Computed values

Calculations on the reaction O-Cu(dmap)* + N2H4 → O-Cu(NHNH2)* + Hdmap (co-reactant's ligand exchange; following O-H* + Cu(dmap)2 → O-Cu(dmap)* + Hdmap; the grafted Cu is bonded to one O and one OH of the surface; dmap = 1-dimethylamino-2-propoxo) on α-cristobalite SiO2(101) with 4.9 single silanols per nm² (1.63 nm² cell) with HSE06-D3(BJ)//r²SCAN+rVV10 (remark: not checked against measurements; the reference surface relaxed to a lower form) yield a pre-reaction adsorption energy, negative when bound of -0.91 eV, an E(separated products) − E(separated reactants) of 1.08 eV, a reaction energy from separated reactants to separated products, best site found of 0.72 eV, a reaction energy from separated reactants to adsorbed products, before desorption of 0.07 eV and an energy required to desorb the gaseous product of 1.00 eV.

With RPBE//r²SCAN+rVV10, we obtain for the etch step (*Si)(*SiH)SiCl2 + HCl(g) → (*Si)SiCl3 + *SiH2 (HCl breaking the Si-Si chain bond; once the site has reacted with 1 HCl) on (110)-oriented silicon in which every top surface atom carries one H atom (1.25 nm² surface cell) (remark: not checked against measurements) an initial-state adsorption energy Ead (negative for binding) of 0.03 eV.

Calculations on the reaction AsCl3(g) → AsCl2* + Cl* (dissociative adsorption; the two halves go to the two atoms of one dimer) at whichever two nearby dimer atoms give the lowest path (bare Ge and bare Ge) on clean (001) surface of germanium with 2×1 periodicity (2.56 nm² surface cell) with r²SCAN+rVV10 (remark: not checked against measurements) yield a pre-reaction adsorption energy, negative when bound of -0.66 eV and an E_rxn (product vs. separated reactants) of -2.51 eV.

Calculations on the etch step (*N)2(*NH)SiCl + HF(g) → (*N)2SiClF···*NH2 (HF adding across the Si-N back bond (to *NH)) on β-Si3N4(0001) (NH2: 6.0 nm⁻², NH: 6.0 nm⁻²) (1.50 nm² surface cell) with HSE06-D3(BJ)//r²SCAN+rVV10 with a CCSD(T) cluster correction (remark: not checked against measurements) yield an initial-state adsorption energy Ead (negative for binding) of -0.75 eV.

With RPBE//r²SCAN+rVV10, we obtain for the reaction O-H* + SiBr4 → O-SiBr3* + HBr (first ligand exchange) on hydroxylated α-phase Al2O3(0001) at 15.3 bridging OH per nm² (1.37 nm² supercell) (remark: not checked against measurements) a reactant Ead (negative for exothermic adsorption) of 0.25 eV, a net energy change from isolated reactants to isolated products of 0.55 eV and an overall reaction energy at the most favourable site found (isolated reactants → isolated products) of 0.41 eV.